First-principles data

1. wurtzite aluminum nitride, point defect Ir_Al, charge -1, spin 3/2, about C3v symmetry, nucleus: N with 3 Al at 1.84 to 1.85 Å and 1 Ir at 2.14 Å, 2.14 Å from the atom with the most spin, mean of 3 alike: hybrid DFT (HSE06) isotropic ¹⁴N hyperfine coupling a 5.77 MHz, axial ¹⁴N hyperfine coupling b (A∥ = a + 2b) 1.27 MHz, quadrupole coupling eQVzz/h of ¹⁴N 1.56 MHz, field-gradient asymmetry η 0.16, net spin on the atom (in its Voronoi cell) 0.169 electrons, net s spin on the atom (in its PAW sphere) 0.007 electrons
2. wurtzite gallium nitride (P63mc), V_Ga-Sc_Ga pair, charge -1, spin 1, about Cs symmetry, nucleus: N with 3 Ga at 1.92 to 1.93 Å, with the most spin, mean of 2 alike: PBEsol on HSE06 geometries isotropic ¹⁴N hyperfine coupling a 12.4 MHz, axial ¹⁴N hyperfine coupling b (A∥ = a + 2b) 14.8 MHz, quadrupole coupling eQVzz/h of ¹⁴N 2.47 MHz, net spin on the atom (in its Voronoi cell) 0.657 electrons